formula	system	theory	remark	optical (vertical) defect level for charge 0 → +1, referenced to the valence band edge of Al0.25Ga0.75N [eV]	relaxation energy after the vertical transition from charge 0 to +1 [eV]	1D configuration coordinate offset ΔQ, charge states +1/0 [amu^½ Å]
interstitial H near the interface of SiO2 on the polar faces of Al0.25Ga0.75N	2.4 Å into the amorphous SiO2 from interface 1, the metal face, (0001), of Al0.25Ga0.75N against SiO2, bonded to 1 O at charge +1, bonded to 1 Al + 1 Si at charge -1	HSE06	one site in one model; one charge is only metastable; the H stays a proton, with its electrons on the stack's own atoms; this method missed its lab check; includes rebonding	2.45	1.40	11.5